According to RPBE//rev-vdW-DF2, Al(CH3)3 adsorbed on Rh(211) precovered with 7.5 CH3 per nm² (1.07 nm² cell) (remark: the same calculation in rev-vdW-DF2 missed its lab check on clean surfaces; an adsorbed state may be short-lived; it may split as it lands; it binds differently on the clean surface) has an adsorption energy difference from the bare surface (positive if weaker) of 1.00 eV. According to RPBE//rev-vdW-DF2, atomic H adsorbed on Ru(10-15) precovered with 1.2 dmpd per nm² (1.69 nm² cell, dmpd: 2,4-dimethylpentadienyl) (remark: the same calculation in rev-vdW-DF2 missed its lab check on clean surfaces; the clean surface's cell may differ in width) has an adsorption energy difference from the bare surface (positive if weaker) of -0.02 eV. At the rev-vdW-DF2 level, MoOCl4 adsorbed on Cl-precovered (7.4 nm⁻²) Si-terminated Mo3Si(110) (periodic surface cell of 1.35 square nanometres) (remark: this method missed its lab check on clean surfaces; the layer rearranges into a higher form than its reference, and a lower one may exist; it binds differently on the clean surface) shows an adsorption energy difference from the bare surface (positive if weaker) of 2.36 eV. At the rev-vdW-DF2 level, Ir(MeCp)(cod) adsorbed on Ir(211) precovered with 7.7 CO per nm² (1.82 nm² cell, cod: 1,5-cyclooctadiene) (remark: this method missed its lab check on clean surfaces; an adsorbate's ring lies on the surface, and has nearly left its metal; it binds differently on the clean surface) shows an adsorption energy difference from the bare surface (positive if weaker) of 3.00 eV. According to RPBE//rev-vdW-DF2, atomic I adsorbed on Si-terminated CoSi2(111) precovered with 0.7 iPr-dad per nm² (1.49 nm² cell, iPr-dad: 1,4-diisopropyl-1,4-diazabutadiene) (remark: the same calculation in rev-vdW-DF2 missed its lab check on clean surfaces; the clean surface's cell may differ in width) has an adsorption energy difference from the bare surface (positive if weaker) of -0.03 eV. According to r2SCAN+rVV10//rev-vdW-DF2, C6H6-precovered Mo(321) (1.2 C6H6 per nm²) with adsorbed CH3O (periodic surface cell of 1.67 square nanometres) (remark: the same calculation in rev-vdW-DF2 missed its lab check on clean surfaces; the clean surface's cell may differ in width) has an adsorption energy difference from the bare surface (positive if weaker) of 0.01 eV. According to rev-vdW-DF2, adsorbed Si2Cl6 on CoSi(100) (mixed Co/Si termination, 13.7 Si/nm² preadsorbed) (periodic surface cell of 1.17 square nanometres) (remark: this method missed its lab check on clean surfaces; an adsorbed state may be short-lived; it binds differently on the clean surface) has an adsorption energy difference from the bare surface (positive if weaker) of 1.13 eV. According to rev-vdW-DF2, RhCl(CO)2 adsorbed on Al/Rh-terminated RhAl(110) precovered with 5.9 Cl per nm² (1.01 nm² cell) (remark: this method missed its lab check on clean surfaces; an adsorbed state may be short-lived; it may split as it lands) has an adsorption energy difference from the bare surface (positive if weaker) of 1.23 eV.